Calculated properties

r²SCAN predicts that Pd₂CdAl (space group #123) has a K0 of 141 GPa.
r²SCAN gives Er₂B₄C (space group #71) a K0 of 175 GPa.